Computed values

## amorphous SiO₂ with 4.1 OH groups/nm², O atom (in Cl4HOSi2; bonded to H and Si; donating an H bond to O) of the adsorbed product of the step O-Si(SiCl3)Cl2* + H2O → O-Si(SiCl3)Cl(OH)* + HCl (earlier: Si2Cl6 binds at O-H and loses Cl as HCl; SiCl3 = trichlorosilyl), coverage 0.69 per nm²
PBEsol ΔSCF on r2SCAN+rVV10 geometries results
remark: its lab check passed, but had no case like this; one small patch, and a learned potential made the glass; the surface is metastable, as it has a lower form; the product may have lower forms
O 1s binding energy (referenced to the vacuum level of the adsorbate-free surface, calibrated to one measured line): 538.05 eV
EB(O 1s) − EB(substrate O 1s): -0.11 eV

## InGaZnO₄ in a low-density amorphous state at 5.53 g/cm³, Ga atom (bonded to 4 O; 3.64 Å from the defect) at interstitial H (charge -1; as H on metal; nearest metals Zn at 1.7 Å, In at 1.9 Å, Ga at 3.1 Å, Ga at 3.4 Å and Zn at 3.4 Å)
r²SCAN results
remark: such values missed their lab check; a learned potential made the glass; usually not the lowest form at this charge
nuclear quadrupole coupling constant C_Q of ⁷¹Ga: 15.2 MHz
electric field gradient asymmetry parameter: 0.35

## bare Ru(0001) slab, surface Ru atom (bonded to 9 Ru, and to O of the adsorbate; 0.1 Å above the adsorbate-free surface's top heavy atom) beside intact adsorbed acetic acid, coverage 0.99 per nm²
RPBE ΔSCF on r2SCAN+rVV10 geometries results
Ru 3d5/2 BE (vs. EF, one-point calibration to experiment): 279.86 eV
EB(Ru 3d5/2) − EB(substrate Ru 3d5/2): -0.13 eV

## free-standing (110) slab of tetragonal (P42/nmc) HfO₂ with 6 cation layers, indexed on a 3.6 × 3.6 × 5.2 Å cell, at -1.5% biaxial strain, bare
r2SCAN+rVV10 results
remark: not checked against measurements; it may have no barrier to the lower form; only metastable
avg. bond length of surface O (CN = 2): 2.02 angstrom
mean Bader charge qB of μ_2-O at the surface: -1.27 e
avg. bond length of surface O (CN = 4): 2.22 angstrom
mean Bader charge qB of μ_4-O at the surface: -1.33 e